Simulation summary

| compound | space group | theory | result |
|---|---|---|---|
| Pd2OCl2 | I41/amd | DFT-r2SCAN | me* in the ab plane 3.0 m_e; electron mass parallel to the c-axis 0.96 m_e |
| intermetallic Ca5Rh2Au | I4/mcm, tetragonal | DFT-r2SCAN | unscreened Drude plasma energy 2.32 eV; lowest of the three principal unscreened plasma energies 2.25 eV; ħω of the lowest plasmon 9.06 eV; negative of the ratio of the real to the imaginary part of the permittivity at 633 nm 0.23; solar absorptance αs (opaque) 43 %; visible transmittance T_vis at a film thickness of 10 nm 33 % |
| Ba3SrRe2N6 (barium strontium rhenium nitride) | P-3m1, trigonal | DFT-r2SCAN | calculated bandgap 2.39 eV |
| intermetallic Zr2RhPt | Amm2, orthorhombic | DFT-r2SCAN | DOS at EF 0.73 per eV per atom |
| C8H24Cu5N34 | P-1, triclinic | r²SCAN+rVV10 | linear pressure coefficient of Eg 14.0 meV/GPa; calculated V(dE_g/dV) -0.23 eV; calculated volume deformation potential of the minimum direct band gap -0.20 eV; relative change in magnetic moment per unit volumetric strain, (dM/M)/(dV/V) 0.00; hydrostatic bulk modulus 16.2 GPa |
| Ba2Ge2Bi | P4/mbm, tetragonal | r²SCAN+rVV10 | formation enthalpy -0.71 eV/atom |
| CuAl2O4 | I41/amd | r²SCAN+U | net magnetic moment μ 0.00 μB/atom |
| La2Rh3InAs4 (lanthanum rhodium indium arsenide) | P-4m2, tetragonal | DFT-r2SCAN | L* (CIELAB colour) 73; redness (a*) 0.00; b* coordinate in CIELAB colour space 2; CIELAB chroma C* 2 |